Crystal	System	Functional	Remark	Result
α-cristobalite SiO$_{2}$(101) surface with a single-silanol density of 4.9 nm⁻²	reaction O-SiPh(OMe)2* + H2O + H2O → O-SiPh(OH)(OMe)* + MeOH + H2O (co-reactant's ligand exchange; following O-H* + SiPh(OMe)3 → O-SiPh(OMe)2* + MeOH; the grafted Si is bonded to one O of the surface), surface cell area 1.63 nm²	r2SCAN+rVV10	this method missed its lab check on barriers; a higher saddle may lie on the way	E$_{a}$ (relative to the adsorbed state) 1.23 eV; E$_{TS}$ relative to separated reactants -0.15 eV; reverse barrier from the adsorbed products 0.97 eV; overall activation energy, largest rise from any state to a later one, with desorption included 1.42 eV
H-terminated Si(111) with one H per top-layer Si atom	etch step (*Si)GeBr3 + H(g) → *Si• + GeHBr3(g) (H• breaking the last Ge-Si back bond, from the Ge side), surface unit cell of 1.15 nm²	r2SCAN+rVV10	this method missed its lab check on barriers; its electronic state is in doubt; semilocal DFT tends to lower or remove radicals' barriers; the saddle covers only a later part of the step	energy barrier from the start of the reaction path 0.19 eV; overall energy barrier, desorption included (largest energy rise from any state to any later state) 0.35 eV